non-crystalline Ga₂O₃, O atom (bonded to 3 Ga; 1.63 Å from the defect) at interstitial H (charge -1; as a hydroxyl; nearest metals Ga at 2.4 Å, Ga at 2.6 Å, Ga at 2.6 Å, Ga at 2.7 Å and Ga at 2.8 Å) by HSE06 on r2SCAN geometries (remark: such values missed their lab check; a learned potential made the glass; metals trap two of the electrons; includes a lasting rearrangement of the glass) → quadrupole coupling C_Q of ¹⁷O 5.01 MHz
low-cristobalite SiO₂(101) (single-silanol coverage: 4.9 nm⁻²), band of the O-H stretch of hydrogen-bonded OH bonded to Si (2 modes per cell) at the reacting site before the step O-Hf(C5H5)(OH)2* + H2O → O-Hf(OH)3* + CpH (earlier: HfCp(NMe2)3 binds at O-H and loses NMe2 as HNMe2, then H2O replaces the grafted group's NMe2 with OH, releasing HNMe2 (twice)), cell area 1.6 nm² by rev-vdW-DF2 (remark: not checked against measurements) → infrared intensity (per cell, field normal to the surface) 330 km/mol
Be substituted at the Ru position in non-crystalline Ru₈₀P₂₀, arithmetic mean over sites by PBEsol on r2SCAN geometries (remark: not checked against measurements; a learned potential made the glass; some hops end in hardly any well; sites were chosen for an easy hop of the host's atom) → barrier to hop into a neighbouring Ru vacancy 0.42 eV
SiH₃CH₃* → SiH₂CH₃* + H* step on CoSi₂(111) with Si termination and 4.0 Cp per nm² preadsorbed, surface cell area 1.49 nm² by RPBE//rev-vdW-DF2 (remark: the layer has a lower arrangement that the search missed; the barrier may be too high, as the path starts above the reactants' lowest state; the saddle is mainly another motion than the bond's breaking; the clean surface's cell may differ in width; it binds differently on the clean surface) → energy of the transition state less that on the clean surface, both relative to the gas 1.41 eV